DFT results

crystal	case	functional	remark	per-cell reduction in infrared intensity I$_{IR}$, from peak height as a single-line equivalent [km/mol]
low-cristobalite SiO$_2$(101) (single-silanol coverage: 4.9 nm⁻²)	loss peak (mostly the O-H stretch of weakly hydrogen-bonded OH bonded to Si; the higher in wavenumber of 2 such) in the infrared difference spectrum (after less before, reacting groups only, field normal to the surface, 20 cm-1 line width) of the step O-H* + SiPh(OMe)3 → O-SiPh(OMe)2* + MeOH, 1.6 nm² per periodic cell	r2SCAN+rVV10	not checked against measurements; the product may have lower forms	12